Computed values

Calculations on Fe substituting for Al in AlGa3P4 [P-43m] (1 in 4) with WC (remark: doubtful: it includes the strain energy of another functional's geometry) yield a substitution energy E_sub of 2.27 eV.